{"formula": "Cl6Cs2Hf", "sg": "Fm-3m", "xc": "an optimally tuned hybrid (PBE-based, with a spin-orbit correction)", "computed direct–fundamental bandgap difference (optimally tuned hybrid functional) [eV]": 0.00}
{"formula": "AuMg6Pb2", "sg": "P-62m", "xc": "DFT-r2SCAN", "energy relative to competing phases [meV atom⁻¹]": 13, "DOS at the Fermi level [per eV per atom]": 0.29}